Calculated properties

r²SCAN+rVV10 gives Fm-3m Au(111) on R-3m MgAl2Se4(0001), fit 2 (remark: this method failed a lab check: work of separation) a work of separation of 0.442 J/m².